Calculated properties

## gaseous ReF6⁺, singlet, cation of: rhenium hexafluoride
ωB97X-D3(BJ) results
distance from central Re to ligand F: 1.783 Å
minimum bond angle θ(F–Re–F): 90 degrees
maximum F-Re-F angle: 180 degrees